First-principles data

Task: estimate the PBEsol result for fluorite neptunium dioxide.
Answer: heat of formation -3.1 eV/atom
Experiment gives NpO2 (Fm-3m) a formation enthalpy of -1074 kJ/mol (single crystal, 298.15 K).

Q: What does PBEsol give for TiAuAl (P$\bar{6}$m2)?
A: The heat of formation is -0.5 eV/atom.

Q: What does PET-OMAD-S+D3(BJ) (machine-learned potential) give for Al$_{2}$Si$_{2}$P$_{3}$Br$_{3}$ (P31m)?
A: The heat of formation is -0.4 eV/atom.

Q: What does LDA give for Tl$_{2}$TaCl$_{6}$ (P$\bar{3}$m1)?
A: The heat of formation is -1.3 eV/atom.

Q: What does r2SCAN give for MgMoN2 (P63/mmc)?
A: The heat of formation is -1.1 eV/atom.

Task: estimate the SevenNet-l3i5 (machine-learned potential) result for CsLiCdO$_{2}$ (P$\bar{1}$).
Answer: heat of formation -1.3 eV/atom

Task: estimate the optPBE-vdW result for PdAu$_{2}$Zn$_{6}$ (C2/m) (remark: doubtful: it includes the strain energy of another functional's geometry).
Answer: heat of formation -0.2 eV/atom

Task: estimate the PBEsol result for YFe4P12 (Im-3).
Answer: heat of formation -0.7 eV/atom

Task: estimate the PBEsol result for Na$_{3}$FeSiCO$_{7}$ (P2$_{1}$/m) (remark: not the ground state).
Answer: heat of formation -1.9 eV/atom

Task: estimate the r2SCAN result for V$_{4}$Pd$_{3}$ (P6/mmm).
Answer: heat of formation 0.0 eV/atom

Task: estimate the HSE06 result for Ni$_{3}$AuIn$_{8}$ (Ibam).
Answer: heat of formation -0.2 eV/atom

Task: estimate the N12 result for Cs$_{3}$K$_{2}$AuAs$_{2}$ (R$\bar{3}$m) (remark: doubtful: it includes the strain energy of another functional's geometry).
Answer: heat of formation -0.2 eV/atom

Q: What does PET-OMat-S (machine-learned potential) give for LaNiCuSi$_{2}$ (P4/nmm)?
A: The heat of formation is -0.7 eV/atom.

Task: estimate the PET-OMat-S+D3(BJ) (machine-learned potential) result for HfTiZrS3Se3 (R3, no. 146).
Answer: heat of formation -1.4 eV/atom

Q: What does PBEsol give for Ga$_{4}$AlPSb$_{4}$ (R3m)?
A: The heat of formation is -0.1 eV/atom.

Task: estimate the HSE06 result for Nb$_{2}$Te$_{3}$ (C2/m) (remark: doubtful: it includes the strain energy of another functional's geometry).
Answer: heat of formation -0.6 eV/atom

Q: What does r2SCAN+SOC give for Ta$_{3}$NbW$_{4}$ (Pmmm)?
A: The heat of formation is -0.1 eV/atom.

Task: estimate the r2SCAN result for TlSe-type InGaSe$_{2}$.
Answer: heat of formation -0.6 eV/atom

Task: estimate the r2SCAN+D3(BJ) result for Sn$_{2}$PtSe$_{4}$S$_{2}$ (C2/m).
Answer: heat of formation -0.5 eV/atom

Q: What does LDA give for VIrCoAl (F$\bar{4}$3m) (remark: doubtful: it includes the strain energy of another functional's geometry)?
A: The heat of formation is -0.5 eV/atom.

Task: estimate the PBEsol+D3(BJ) result for Ca6SnSiO2 (Fm-3m) (remark: doubtful: it includes the strain energy of another functional's geometry).
Answer: heat of formation -1.7 eV/atom

Q: What does HSE06 give for Ca$_{4}$FeMnNiC$_{5}$ (Cm) (remark: doubtful)?
A: The heat of formation is 0.0 eV/atom.

Task: estimate the MACE-MPA-0 (machine-learned potential) result for FePdPt$_{3}$ (Cm).
Answer: heat of formation -0.2 eV/atom

Q: What does r2SCAN give for W$_{2}$GeSi$_{3}$ (Immm)?
A: The heat of formation is -0.2 eV/atom.

Q: What does PET-OMAD-S (machine-learned potential) give for V$_{3}$Zn$_{3}$Al (P6$_{3}$/m)?
A: The heat of formation is -0.1 eV/atom.

Q: What does PET-MAD-S 1.6 (machine-learned potential) give for YPdZn (P$\bar{6}$2m)?
A: The heat of formation is -0.8 eV/atom.

Q: What does r2SCAN+D3(BJ) give for InAlCl$_{6}$ (C2)?
A: The heat of formation is -1.6 eV/atom.

Q: What does LDA give for HfPt$_{3}$Pd$_{4}$ (Immm) (remark: doubtful: it includes the strain energy of another functional's geometry)?
A: The heat of formation is -0.6 eV/atom.

Q: What does MACE-MPA-0 (machine-learned potential) give for Sc$_{2}$Ge (P4/nmm)?
A: The heat of formation is -0.7 eV/atom.

Q: What does PET-OMat-S (machine-learned potential) give for PbCd$_{3}$SnTe$_{5}$ (Cm)?
A: The heat of formation is -0.3 eV/atom.

Q: What does r2SCAN give for Hg$_{4}$PoTe$_{3}$ (Pm$\bar{3}$m)?
A: The heat of formation is 0.0 eV/atom.

Q: What does r2SCAN give for Ag$_{2}$Au$_{6}$Sn (Immm)?
A: The heat of formation is 0.0 eV/atom.